DFT results

rev-vdW-DF2 run on Li2AgCd (100) surface in F-43m, No. 216, 4.6 Å thick film (remark: doubtful: it includes the strain energy of another functional's geometry) finished: surface energy = 0.8 J/m²
r²SCAN run on Ti4AgCu (110) surface in P4/mmm, No. 123, 6.2 Å thick film (remark: doubtful: it includes the strain energy of another functional's geometry) finished: surface energy = 2.1 J/m²
PBE+D3(BJ) run on calcium subnitride (11-20) surface in R-3m, No. 166, 3.6 Å thick film (remark: doubtful: it includes the strain energy of another functional's geometry) finished: surface energy = 0.8 J/m²
PET-OMat-S (machine-learned potential) run on β-Ag2Te in P21/c, (001) surface, 15.5 Å film finished: surface energy = 0.3 J/m²
r²SCAN run on VSn2 (010) surface in Fddd, No. 70, 4.7 Å thick film finished: surface energy = 1.0 J/m²
PBE run on Fe2P-type Pd2Ge (10-10) surface, 11.6 Å thick film (remark: doubtful: it includes the strain energy of another functional's geometry) finished: surface energy = 1.3 J/m²
LAK run on BeCd4Se2Te3 (010) surface in Cm, No. 8, 8.6 Å thick film (remark: doubtful: it includes the strain energy of another functional's geometry) finished: surface energy = 0.3 J/m²
LDA run on CoNiGeSi (110) surface in Pmm2, No. 25, 4.4 Å thick film (remark: doubtful: it includes the strain energy of another functional's geometry) finished: surface energy = 1.5 J/m²
PBEsol run on TiPdGe (10-10) surface in P-62m, No. 189, 7.6 Å thick film finished: surface energy = 1.8 J/m²
PET-OMat-S (machine-learned potential) run on In2Ga2AlAs5 in Cm, (010) surface, 8.2 Å film finished: surface energy = 0.5 J/m²
PET-OMat-S (machine-learned potential) run on wurtzite cadmium(II) telluride (10-10) surface, 7.9 Å thick film finished: surface energy = 0.2 J/m²
PET-OMAD-S+D3(BJ) (machine-learned potential) run on Al4As3Sb (010) surface in Cm, No. 8, 6.2 Å thick film finished: surface energy = 1.0 J/m²
SCC-DFTB (tight binding) run on 4H-metallic silver (0001) surface in P6_3/mmc, No. 194, 16.3 Å thick film finished: surface energy = 1.1 J/m²; vs experimental value: Ag (Fm-3m): mean surface energy 1.14 J/m² (crystal-vapour)
PBEsol run on zinc silicon nitride (11-20) surface in R3m, No. 160, 6.1 Å thick film finished: surface energy = 1.3 J/m²
PBEsol run on platinum dialuminide (100) surface in I4/mcm, No. 140, 6.1 Å thick film (remark: doubtful: it includes the strain energy of another functional's geometry) finished: surface energy = 1.6 J/m²
SevenNet-0 (machine-learned potential) run on PtNiAl3 (11-20) surface in P3m1, No. 156, 4.1 Å thick film finished: surface energy = 1.3 J/m²
PET-OMat-S (machine-learned potential) run on HfNiSi (110) surface in F-43m, No. 216, 4.0 Å thick film finished: surface energy = 2.1 J/m²
PBEsol run on Na2MnCl4 (010) surface in Pbam, No. 55, 5.9 Å thick film finished: surface energy = 0.3 J/m²
PET-OMat-S (machine-learned potential) run on NbNi2In (110) surface in P4/mmm, No. 123, 8.9 Å thick film finished: surface energy = 1.3 J/m²
PW91 run on FeSi-type ruthenium monosilicide (001) surface, 21.3 Å thick film (remark: doubtful: it includes the strain energy of another functional's geometry) finished: surface energy = 2.0 J/m²
PBEsol run on VNiSi (110) surface in F-43m, No. 216, 5.7 Å thick film finished: surface energy = 2.2 J/m²
PBE run on stishovite (silicon(IV) oxide) in P4_2/mnm, No. 136, (100) slab, 12.6 Å thick film (remark: doubtful: it includes the strain energy of another functional's geometry) finished: surface energy = 1.0 J/m²; vs experimental value: SiO2 (phase not stated): mean surface energy 0.3 J/m²
PET-MAD-S 1.6 (machine-learned potential) run on lithium tetrathiophosphate (100) surface in I-42m, No. 121, 11.1 Å thick film finished: surface energy = 0.5 J/m²
LDA run on lanthanum copper oxyselenide (100) surface in P4/nmm, No. 129, 8.0 Å thick film (remark: doubtful: it includes the strain energy of another functional's geometry) finished: surface energy = 0.9 J/m²
PBE run on MoOs in P-6m2, (11-20) surface, 9.6 Å film (remark: doubtful: it includes the strain energy of another functional's geometry) finished: surface energy = 3.0 J/m²
SevenNet-0 (machine-learned potential) run on zirconium titanate (100) surface in Pmn2_1, No. 31, 3.9 Å thick film finished: surface energy = 0.4 J/m²
LDA run on Pb3STe2 (100) surface in I4/mmm, No. 139, 8.9 Å thick film (remark: doubtful: it includes the strain energy of another functional's geometry) finished: surface energy = 0.4 J/m²
PBE+D3(BJ) run on CaCd2As2 (11-20) surface in P-3m1, No. 164, 8.9 Å thick film (remark: doubtful: it includes the strain energy of another functional's geometry) finished: surface energy = 0.9 J/m²
r²SCAN run on Na3Ag2Cl5 (010) surface in Immm, No. 71, 8.3 Å thick film finished: surface energy = 0.2 J/m²
PW91 run on TiVSi4 (010) surface in Amm2, No. 38, 5.2 Å thick film (remark: doubtful: it includes the strain energy of another functional's geometry) finished: surface energy = 1.8 J/m²
PBEsol run on BaHg (110) surface in Pm-3m, No. 221, 8.7 Å thick film finished: surface energy = 0.5 J/m²
PBEsol run on InLiO (110) surface in P4/mmm, No. 123, 6.4 Å thick film (remark: doubtful: it includes the strain energy of another functional's geometry) finished: surface energy = 0.6 J/m²